Calculated properties

Crystal & Symmetry & System & Method & Remark & Isotropic hyperfine coupling constant of ¹⁷⁷Hf [MHz] & ¹⁷⁷Hf anisotropic hyperfine parameter b (A∥ = a + 2b) [MHz] \\
\hline
monoclinic hafnium oxide & P2$_1$/c & hafnium-site silver, charge -2, spin 1/2, about C1 symmetry, nucleus: Hf with 7 O at 1.97 to 2.25 Å, 3.82 Å from the atom with the most spin & DD-PBE0 on HSE06 geometries & hardly checked against measurements for such a metal; the isotropic part lacks core polarization & 6.46 & 0.97 \\